Simulation summary

a vacancy on the Si site near the SiO2-on-4H-SiC(11-20) interface (0.7 Å into the 4H-SiC from interface 1, at a site bonded to 3 C + 1 O) was studied in HSE06 (remark: one site in one model; shallow levels aren't counted; the defect moves or rebonds away from this site; includes a wider rearrangement of the stack; its rebonding leaves an atom further out short of a bond), where its stable charge with the Fermi level at the VBM of 4H-SiC equals 2 e and its stable charge with the Fermi level at the CBM of 4H-SiC equals -1 e.